Simulation summary

Task: estimate the r2SCAN with spin–orbit coupling result for KTa(AsO4)2 (space group C2/m).
Answer: spin splitting ΔE$_{VB}$ 0.00 meV, k-linear spin-splitting coefficient of the valence band 0.00 eV Å, conduction band spin-splitting energy 0.00 meV and spin-splitting strength α in the conduction band 0.00 eV Å